Simulation summary

Li3NdBi2(10-10) (P-3m1), 4.0 Å thick layer / GGA-PBEsol / surface energy 0.85 J/m2